Computed values

formula, system, method, remark, XPS chemical shift of Zn 2p3/2 from the substrate component [eV]
"hydroxylated wurtzite ZnO(0001), with 5.6 bridging OH per nm²", "surface Zn atom (bonded to 3 O, and to O of the adsorbate; 1.3 Å below the adsorbate-free surface's top heavy atom; one of 2 alike) beside the adsorbed product of the step OH* + tBuOH → OtBu* + H2O, coverage 0.92 per nm²", HSE06 ΔSCF on r²SCAN+rVV10 geometries, the slab has an unscreened polarization field; the slab's own field lowers the top's lines by roughly 0.2 eV against the substrate's; the product may have lower forms, 0.31